Calculated properties

Calculations on GaTi₂C MAX phase (r2SCAN-relaxed structure) with r2SCAN + spin-orbit coupling yield an average Fermi velocity of 5.15 ×10⁵ m/s.

Calculations on Ir₄Ca₃Ge₄ (I-43m, no. 217) (r2SCAN-relaxed structure) with r2SCAN + spin-orbit coupling yield an average Fermi velocity of 2.56 ×10⁵ m/s.

Calculations on RhYSi (Pnma, no. 62) (crystal structure from r2SCAN, cell edges b, a, c in order of increasing length) with HSE06 yield an average Fermi velocity of 4.49 ×10⁵ m/s.

With r2SCAN + spin-orbit coupling, we obtain for SnCu₂Li (P6₃/mmc, no. 194) (r2SCAN-relaxed structure) an average Fermi velocity of 10.2 ×10⁵ m/s.

Calculations on PdGa5 (I4/mcm) (r2SCAN structure) with r²SCAN yield an average Fermi velocity of 9.97 ×10⁵ m/s.

Calculations on CoSb2 (Pnnm) (r2SCAN structure, axes c < a < b) with r2SCAN + spin-orbit coupling yield an average Fermi velocity of 5.05 ×10⁵ m/s.

Calculations on Ni5Al3 (Cmmm) (r2SCAN structure, axes c < a < b) with LAK yield an average Fermi velocity of 4.22 ×10⁵ m/s.

Calculations on gamma-titanium monohydride (P4₂/mmc, no. 131) (r2SCAN-relaxed structure) with PBEsol (remark: the lattice has imaginary phonons at 295 K in one or more functionals) yield an average Fermi velocity of 2.95 ×10⁵ m/s.

Calculations on CuCa₂ (Pnma, no. 62) (crystal structure from r2SCAN, cell edges b, a, c in order of increasing length) with PBEsol (remark: without dispersion, so weakly bound layers or chains may lie too far apart) yield an average Fermi velocity of 4.29 ×10⁵ m/s.

With PBEsol, we obtain for NiTaP₂ (Pnma, no. 62) (crystal structure from r2SCAN, cell edges b, a, c in order of increasing length) an average Fermi velocity of 4.06 ×10⁵ m/s.

With r²SCAN, we obtain for Pd₃Te₂ (Cmcm, no. 63) (relaxed using the r2SCAN functional, a the shortest axis and b the longest) an average Fermi velocity of 6.13 ×10⁵ m/s.

Calculations on SnHgCu₂Te₄ (I-42m, no. 121) (r2SCAN-relaxed structure) with r2SCAN + spin-orbit coupling (remark: without dispersion, so weakly bound layers or chains may lie too far apart; its Fermi surface is small, so slight doping could change this greatly; it has a gap, or nearly one, in some functional, so may be no metal) yield an average Fermi velocity of 3.88 ×10⁵ m/s.

With r2SCAN + spin-orbit coupling, we obtain for CaCd2 (P63/mmc) (r2SCAN structure) an average Fermi velocity of 6.83 ×10⁵ m/s.

Calculations on La3MgBi5 (P63/mcm) (r2SCAN structure) with r2SCAN + spin-orbit coupling (remark: without dispersion, so weakly bound layers or chains may lie too far apart) yield an average Fermi velocity of 3.26 ×10⁵ m/s.

With r2SCAN + spin-orbit coupling, we obtain for Au₃Cu (Pm-3m, no. 221) (r2SCAN-relaxed structure) an average Fermi velocity of 10.6 ×10⁵ m/s.

Calculations on NiP (Pbca) (r2SCAN structure, axes a < c < b) with PBEsol yield an average Fermi velocity of 3.42 ×10⁵ m/s.